Computed values

Crystal, Symmetry, System, Method, Result
K2MgSnTe4, I-42m, "(100) surface, 17.1 Å film", HSE06, average nearest-neighbor distance 2.988 Å; height difference between the highest and lowest nuclei in the film 16.20 Å; shortest interatomic distance 2.751 Å
ordered SnS₀.₂Se₀.₈, "I4/mmm, tetragonal", "(100) face, 4.2 Å film", r2SCAN, VBM depth below vacuum 5.01 eV